First-principles data

- BaIrGe (barium iridium germanide) (P4/nmm, No. 129): r2SCAN E_f -0.68 eV per atom
- Ca7Mg2Te4Se5 (Imm2, No. 44), calcium-site sodium: the study of a defect (r2SCAN, against HSE06's band edges) mid-gap defect formation energy in the most favourable chemical-potential limit -0.55 eV
- Cs2RuRh3Sb4 (C222): r2SCAN+rVV10 E_f -0.51 eV per atom
- Ca-Rh-Pd compound CaRhPd6 (P63/mmc, No. 194): r2SCAN largest atomic magnetic moment 1.01 Bohr magnetons, saturation magnetic polarisation Js 0.21 T, Fermi-level spin polarization magnitude 48 %, E(lowest non-FM order) − E(FM) 42 meV per magnetic atom
- Ti2PSe2 (P63/mmc): r2SCAN magnetic moment per atom 0.00 μ_B/atom
- ScInS2 (scandium indium sulfide) (R-3m, No. 166): r2SCAN+rVV10 magnetic moment per atom 0.00 μ_B/atom
- Rb2La2Ta2O9 (rubidium lanthanum tantalum oxide) (P4/mmm, No. 123): r2SCAN calculated minimum direct energy gap 3.45 eV, calculated Eg (with SOC) 3.33 eV
- TlAg13In7Ga7O28 (P3): HSEsol E_f -1.18 eV per atom